Within RPBE//rev-vdW-DF2, the reaction (MeCp)* → cyclo[C(CH2)CHCHCHCH]* + H* on Rh(100) (remark: not checked against measurements) is found to have a ΔE_rxn (species adsorbed separately) of -0.19 eV.